Simulation summary

formula; space group; system; theory; result
rhombohedral AlLaO₃; R3̄c; -; PBEsol, with faces that a learned potential relaxed and DFT didn't; formation energy of a 5 nm nanoparticle from MLIP-relaxed slabs (no DFT relaxation) -3.247 eV per atom
AlCu₂Pt₄Zn; Cmmm; -; r²SCAN; net spin moment 0.00 μB per atom
CdN₈Sn₄Zn₃; P4̄m2; -; the RPA on the rivals' mixture (on r2SCAN's orbitals); RPA energy relative to competing phases 66 meV atom⁻¹
AgF₆V; C2/m; compare: structure; LDA against the same structure relaxed again; E − E_ref (LDA, ref: lower-energy structure in the trial report) 14 meV atom⁻¹